Calculated properties

[HSE06 on r2SCAN geometries] melt-quenched amorphous InGaZnO₄ (quench rate 3 K/ps), O atom (bonded to 2 In and 1 Ga; 3.90 Å from the defect) at an O vacancy (charge 0; the missing O was bonded to 2 Ga and 1 Zn; nearest metals Zn at 1.4 Å, Ga at 1.6 Å, Ga at 2.6 Å, Ga at 3.2 Å and Zn at 3.5 Å) (remark: such values missed their lab check; a learned potential made the glass): ¹⁷O quadrupole coupling C_Q (eQV_zz/h) = 6.01 MHz